Simulation summary

crystal	space group	system	method	remark	result
TiNbMn<sub>4</sub>	P-3m1, no. 164	-	HISS	doubtful: the cells may be in different spin or electronic states, so their differences needn't come from the stated change	N(E) within ~0.4 eV of E<sub>F</sub> 0.619 states/eV per atom
MoWS<sub>2</sub>Te<sub>2</sub>	P-6m2, no. 187	-	GGA-PBEsol	-	calculated electronic gap between occupied and empty levels 0.000 eV
half-Heusler LuPtSb	F-43m, no. 216	-	GGA-PBEsol	-	formation enthalpy -1.18 eV/atom
SrCoN<sub>2</sub>	Cmce, no. 64	-	r²SCAN	-	calculated energy gap 0.00 eV
delta′-Ti<sub>2</sub>N	I4<sub>1</sub>/amd, no. 141	Ag<sub>Ti</sub> defect, 1 in 20	r²SCAN	-	a-axis length 4.148 Å; unit cell dimension c 8.869 Å; average distance from the impurity site to the 3 nearest atoms 2.430 Å; ΔV<sub>atom</sub>/V<sub>atom</sub> 1.113 %
AgSCO3F3	R-3	-	TASK	-	calculated lowest direct bandgap 4.772 eV
Hf2TiSSe5	Cm	P substituting for Se (site 5 of 5), 1 in 15	HSE06+D3(BJ)	doubtful: it includes the strain energy of another functional's geometry	substitution energy E<sub>sub</sub> 2.13 eV
Co<sub>2</sub>Al<sub>3</sub>(10-11) slab	R-3m, no. 166	7.1 Å film	HSE	doubtful: it includes the strain energy of another functional's geometry	surface energy σ 1.30 J/m2
Mg<sub>2</sub>Sc<sub>2</sub>Ir<sub>4</sub>B(101) slab	I4/mmm, no. 139	18.7 Å film	HSE12s	-	N(E) within ~0.2 eV of E<sub>F</sub> 0.192 states/eV per atom
A15 V<sub>3</sub>Sn	Pm-3n, no. 223	Ag<sub>V</sub> defect, 1 in 24	r²SCAN	-	substitution energy E<sub>sub</sub> 0.91 eV
Ti<sub>4</sub>Ir<sub>3</sub>	P-1, no. 2	-	r²SCAN	-	N(E) within ~0.4 eV of E<sub>F</sub> 0.751 states/eV per atom
V<sub>15</sub>Rh	Pm-3m, no. 221	Ti<sub>V</sub> defect (site 4 of 4), 1 in 30	r2SCAN+SOC	-	N(E) within ~0.4 eV of E<sub>F</sub> 1.390 states/eV per atom